{"compound": "ZrSi3O8", "space_group": "Cmmm", "method": "DFT-PBEsol", "a-axis lattice constant [Å]": 6.025, "cell parameter along the b axis [Å]": 6.301, "cell parameter along the c axis [Å]": 5.719, "volumetric mass density [g/cm3]": 4.642, "average nearest-neighbour interatomic distance [Å]": 1.814, "min. internuclear distance [Å]": 1.760}
{"compound": "chromium oxybromide", "space_group": "Pmmn", "system": "isolated sheet, thickness 1 layer", "method": "rev-vdW-DF2", "maximum spin magnetic moment on a single atom [μB]": 2.838}
{"compound": "SnGeO4", "space_group": "Cmmm", "method": "HSE06@PBE", "calculated band gap [eV]": 2.8}
{"compound": "HfZrVN3", "space_group": "P3m1", "system": "substitutional F impurity at the N site (next to 3 V and 3 Zr), F doping level: 16.7%", "method": "DFT-PBE", "degree of spin polarisation around E_F [%]": 19.22}